First-principles data

compound  space group  functional  result
SrSe₇O₁₅  No. 6  r2SCAN+rVV10  volumetric mass density 4.37 g/cm^3; formation energy ΔE_cp relative to the most competing phases 55 meV atom⁻¹; cohesive energy per atom 3.77 eV per atom
PaURu₂  No. 216  PBE  E_f -0.22 eV per atom